Formula, Symmetry, Functional, Result
hexagonal C2Nb4SbSn, #187, r²SCAN, "plasma frequency 4.92 eV; r.m.s. Fermi speed 5.26 ×10⁵ m/s; product of resistivity and mean free path 12.6 ×10⁻¹⁶ Ω m²; ω_p,min 3.85 eV; maximum Drude plasma frequency 5.38 eV; electrical resistivity times electron mean free path (ρ·λ) for transport along the best axis 10.5 ×10⁻¹⁶ Ω m²"
monoclinic Rh2SbSr2, #15, r²SCAN, "plasma frequency 1.84 eV; r.m.s. Fermi speed 3.91 ×10⁵ m/s; product of resistivity and mean free path 61.9 ×10⁻¹⁶ Ω m²; ω_p,min 1.28 eV; maximum Drude plasma frequency 2.54 eV; electrical resistivity times electron mean free path (ρ·λ) for transport along the best axis 37.1 ×10⁻¹⁶ Ω m²"
tetragonal MgSc2Y, #123, r²SCAN, "plasma frequency 2.48 eV; r.m.s. Fermi speed 2.83 ×10⁵ m/s; product of resistivity and mean free path 24.5 ×10⁻¹⁶ Ω m²; ω_p,min 1.45 eV; maximum Drude plasma frequency 2.86 eV; electrical resistivity times electron mean free path (ρ·λ) for transport along the best axis 19.4 ×10⁻¹⁶ Ω m²"
TiW4Cr, C2/m, r²SCAN, "plasma frequency 5.16 eV; r.m.s. Fermi speed 5.47 ×10⁵ m/s; product of resistivity and mean free path 11.0 ×10⁻¹⁶ Ω m²; ω_p,min 4.95 eV; maximum Drude plasma frequency 5.37 eV; electrical resistivity times electron mean free path (ρ·λ) for transport along the best axis 10.1 ×10⁻¹⁶ Ω m²"
ScZr2Al, I4/mmm, r²SCAN, "plasma frequency 3.59 eV; r.m.s. Fermi speed 3.61 ×10⁵ m/s; product of resistivity and mean free path 14.8 ×10⁻¹⁶ Ω m²; ω_p,min 2.80 eV; maximum Drude plasma frequency 3.93 eV; electrical resistivity times electron mean free path (ρ·λ) for transport along the best axis 12.1 ×10⁻¹⁶ Ω m²"
orthorhombic As3Mn4Rh2, #38, r²SCAN, "plasma frequency 2.45 eV; r.m.s. Fermi speed 3.09 ×10⁵ m/s; product of resistivity and mean free path 28.2 ×10⁻¹⁶ Ω m²; ω_p,min 1.59 eV; maximum Drude plasma frequency 3.38 eV; electrical resistivity times electron mean free path (ρ·λ) for transport along the best axis 15.8 ×10⁻¹⁶ Ω m²"
tetragonal Al6HfZr, #107, r²SCAN, "plasma frequency 4.56 eV; r.m.s. Fermi speed 7.34 ×10⁵ m/s; product of resistivity and mean free path 18.4 ×10⁻¹⁶ Ω m²; ω_p,min 3.58 eV; maximum Drude plasma frequency 4.98 eV; electrical resistivity times electron mean free path (ρ·λ) for transport along the best axis 15.4 ×10⁻¹⁶ Ω m²"
trigonal N4O2Ti9, #165, r²SCAN, "plasma frequency 2.70 eV; r.m.s. Fermi speed 2.73 ×10⁵ m/s; product of resistivity and mean free path 19.5 ×10⁻¹⁶ Ω m²; ω_p,min 2.61 eV; maximum Drude plasma frequency 2.87 eV; electrical resistivity times electron mean free path (ρ·λ) for transport along the best axis 17.0 ×10⁻¹⁶ Ω m²"
tetragonal Au2ScZn4, #136, r²SCAN, "plasma frequency 4.54 eV; r.m.s. Fermi speed 6.66 ×10⁵ m/s; product of resistivity and mean free path 17.3 ×10⁻¹⁶ Ω m²; ω_p,min 4.17 eV; maximum Drude plasma frequency 5.21 eV; electrical resistivity times electron mean free path (ρ·λ) for transport along the best axis 14.6 ×10⁻¹⁶ Ω m²"
tetragonal AgBa2Ca, #99, r²SCAN, "plasma frequency 2.35 eV; r.m.s. Fermi speed 4.35 ×10⁵ m/s; product of resistivity and mean free path 41.1 ×10⁻¹⁶ Ω m²; ω_p,min 1.45 eV; maximum Drude plasma frequency 2.69 eV; electrical resistivity times electron mean free path (ρ·λ) for transport along the best axis 31.4 ×10⁻¹⁶ Ω m²"
tetragonal Mg9Pd2Sr, #141, r²SCAN, "plasma frequency 3.92 eV; r.m.s. Fermi speed 4.68 ×10⁵ m/s; product of resistivity and mean free path 16.3 ×10⁻¹⁶ Ω m²; ω_p,min 3.54 eV; maximum Drude plasma frequency 4.10 eV; electrical resistivity times electron mean free path (ρ·λ) for transport along the best axis 15.1 ×10⁻¹⁶ Ω m²"
cubic AlAu6Ca12, #204, r²SCAN, plasma frequency 2.28 eV; r.m.s. Fermi speed 2.82 ×10⁵ m/s; product of resistivity and mean free path 28.7 ×10⁻¹⁶ Ω m²
monoclinic NbPt8V2, #12, r²SCAN, "plasma frequency 1.95 eV; r.m.s. Fermi speed 1.65 ×10⁵ m/s; product of resistivity and mean free path 23.7 ×10⁻¹⁶ Ω m²; ω_p,min 1.65 eV; maximum Drude plasma frequency 2.42 eV; electrical resistivity times electron mean free path (ρ·λ) for transport along the best axis 15.8 ×10⁻¹⁶ Ω m²"
monoclinic Bi5Pd2, #15, r2SCAN+rVV10, "plasma frequency 4.02 eV; r.m.s. Fermi speed 5.88 ×10⁵ m/s; product of resistivity and mean free path 19.1 ×10⁻¹⁶ Ω m²; ω_p,min 3.67 eV; maximum Drude plasma frequency 4.59 eV; electrical resistivity times electron mean free path (ρ·λ) for transport along the best axis 15.6 ×10⁻¹⁶ Ω m²"
rhombohedral Al7Pd2Y3, #166, r²SCAN, "plasma frequency 4.23 eV; r.m.s. Fermi speed 5.50 ×10⁵ m/s; product of resistivity and mean free path 15.9 ×10⁻¹⁶ Ω m²; ω_p,min 3.28 eV; maximum Drude plasma frequency 4.63 eV; electrical resistivity times electron mean free path (ρ·λ) for transport along the best axis 13.1 ×10⁻¹⁶ Ω m²"
tetragonal Ga4Pt3TiY2, #115, r²SCAN, "plasma frequency 4.14 eV; r.m.s. Fermi speed 4.37 ×10⁵ m/s; product of resistivity and mean free path 13.9 ×10⁻¹⁶ Ω m²; ω_p,min 3.01 eV; maximum Drude plasma frequency 4.60 eV; electrical resistivity times electron mean free path (ρ·λ) for transport along the best axis 11.8 ×10⁻¹⁶ Ω m²"
orthorhombic GaPt3Y4, #25, r²SCAN, "plasma frequency 3.43 eV; r.m.s. Fermi speed 3.92 ×10⁵ m/s; product of resistivity and mean free path 18.3 ×10⁻¹⁶ Ω m²; ω_p,min 1.93 eV; maximum Drude plasma frequency 4.27 eV; electrical resistivity times electron mean free path (ρ·λ) for transport along the best axis 11.4 ×10⁻¹⁶ Ω m²"
monoclinic Ag3Br6Cl2Re, #12, r2SCAN+rVV10, "plasma frequency 1.15 eV; r.m.s. Fermi speed 1.84 ×10⁵ m/s; product of resistivity and mean free path 77.0 ×10⁻¹⁶ Ω m²; ω_p,min 0.75 eV; maximum Drude plasma frequency 1.49 eV; electrical resistivity times electron mean free path (ρ·λ) for transport along the best axis 51.3 ×10⁻¹⁶ Ω m²"
orthorhombic Ge4Li9, #63, r²SCAN, "plasma frequency 3.85 eV; r.m.s. Fermi speed 6.94 ×10⁵ m/s; product of resistivity and mean free path 23.7 ×10⁻¹⁶ Ω m²; ω_p,min 3.43 eV; maximum Drude plasma frequency 4.06 eV; electrical resistivity times electron mean free path (ρ·λ) for transport along the best axis 21.6 ×10⁻¹⁶ Ω m²"
MgAl5, P1, r²SCAN, "plasma frequency 10.02 eV; r.m.s. Fermi speed 13.0 ×10⁵ m/s; product of resistivity and mean free path 6.64 ×10⁻¹⁶ Ω m²; ω_p,min 9.70 eV; maximum Drude plasma frequency 10.44 eV; electrical resistivity times electron mean free path (ρ·λ) for transport along the best axis 6.16 ×10⁻¹⁶ Ω m²"
hexagonal GaNbRu, #194, r²SCAN, "plasma frequency 5.62 eV; r.m.s. Fermi speed 5.95 ×10⁵ m/s; product of resistivity and mean free path 9.51 ×10⁻¹⁶ Ω m²; ω_p,min 5.19 eV; maximum Drude plasma frequency 6.39 eV; electrical resistivity times electron mean free path (ρ·λ) for transport along the best axis 7.86 ×10⁻¹⁶ Ω m²"
tetragonal CuFe2Sc5, #140, r²SCAN, "plasma frequency 1.98 eV; r.m.s. Fermi speed 2.03 ×10⁵ m/s; product of resistivity and mean free path 27.4 ×10⁻¹⁶ Ω m²; ω_p,min 1.67 eV; maximum Drude plasma frequency 2.12 eV; electrical resistivity times electron mean free path (ρ·λ) for transport along the best axis 24.1 ×10⁻¹⁶ Ω m²"
orthorhombic BaIn2Si2, #63, r²SCAN, "plasma frequency 2.45 eV; r.m.s. Fermi speed 5.85 ×10⁵ m/s; product of resistivity and mean free path 50.6 ×10⁻¹⁶ Ω m²; ω_p,min 1.96 eV; maximum Drude plasma frequency 2.98 eV; electrical resistivity times electron mean free path (ρ·λ) for transport along the best axis 35.5 ×10⁻¹⁶ Ω m²"
Mg2Al3Ge, R-3m, r²SCAN, "plasma frequency 7.66 eV; r.m.s. Fermi speed 10.3 ×10⁵ m/s; product of resistivity and mean free path 8.92 ×10⁻¹⁶ Ω m²; ω_p,min 7.34 eV; maximum Drude plasma frequency 8.26 eV; electrical resistivity times electron mean free path (ρ·λ) for transport along the best axis 7.74 ×10⁻¹⁶ Ω m²"
rhombohedral AlO2Pt, #166, r²SCAN, "plasma frequency 4.87 eV; r.m.s. Fermi speed 8.45 ×10⁵ m/s; product of resistivity and mean free path 19.7 ×10⁻¹⁶ Ω m²; ω_p,min 0.50 eV; maximum Drude plasma frequency 5.95 eV; electrical resistivity times electron mean free path (ρ·λ) for transport along the best axis 13.2 ×10⁻¹⁶ Ω m²"
TaNbGe, Fmmm, r²SCAN, "plasma frequency 3.42 eV; r.m.s. Fermi speed 3.42 ×10⁵ m/s; product of resistivity and mean free path 15.8 ×10⁻¹⁶ Ω m²; ω_p,min 3.01 eV; maximum Drude plasma frequency 3.92 eV; electrical resistivity times electron mean free path (ρ·λ) for transport along the best axis 12.1 ×10⁻¹⁶ Ω m²"
hexagonal BaPd4Sn2Sr, #187, r²SCAN, "plasma frequency 5.54 eV; r.m.s. Fermi speed 7.42 ×10⁵ m/s; product of resistivity and mean free path 13.0 ×10⁻¹⁶ Ω m²; ω_p,min 1.49 eV; maximum Drude plasma frequency 6.70 eV; electrical resistivity times electron mean free path (ρ·λ) for transport along the best axis 9.02 ×10⁻¹⁶ Ω m²"
monoclinic Ba3In3Pd, #12, r²SCAN, "plasma frequency 2.67 eV; r.m.s. Fermi speed 3.54 ×10⁵ m/s; product of resistivity and mean free path 27.5 ×10⁻¹⁶ Ω m²; ω_p,min 1.50 eV; maximum Drude plasma frequency 3.90 eV; electrical resistivity times electron mean free path (ρ·λ) for transport along the best axis 13.5 ×10⁻¹⁶ Ω m²"
ScCoRu2C, P4/mmm, r²SCAN, "plasma frequency 2.98 eV; r.m.s. Fermi speed 3.21 ×10⁵ m/s; product of resistivity and mean free path 19.5 ×10⁻¹⁶ Ω m²; ω_p,min 2.79 eV; maximum Drude plasma frequency 3.08 eV; electrical resistivity times electron mean free path (ρ·λ) for transport along the best axis 18.7 ×10⁻¹⁶ Ω m²"
tetragonal MnNi9Ta2, #123, r²SCAN, "plasma frequency 2.03 eV; r.m.s. Fermi speed 3.60 ×10⁵ m/s; product of resistivity and mean free path 54.7 ×10⁻¹⁶ Ω m²; ω_p,min 1.49 eV; maximum Drude plasma frequency 2.25 eV; electrical resistivity times electron mean free path (ρ·λ) for transport along the best axis 43.1 ×10⁻¹⁶ Ω m²"
NdMn2, Ama2, r²SCAN, "plasma frequency 1.76 eV; r.m.s. Fermi speed 2.01 ×10⁵ m/s; product of resistivity and mean free path 34.2 ×10⁻¹⁶ Ω m²; ω_p,min 1.53 eV; maximum Drude plasma frequency 2.06 eV; electrical resistivity times electron mean free path (ρ·λ) for transport along the best axis 26.0 ×10⁻¹⁶ Ω m²"
orthorhombic Au2In8Rh3, #65, r²SCAN, "plasma frequency 4.85 eV; r.m.s. Fermi speed 7.20 ×10⁵ m/s; product of resistivity and mean free path 16.3 ×10⁻¹⁶ Ω m²; ω_p,min 4.74 eV; maximum Drude plasma frequency 4.93 eV; electrical resistivity times electron mean free path (ρ·λ) for transport along the best axis 15.5 ×10⁻¹⁶ Ω m²"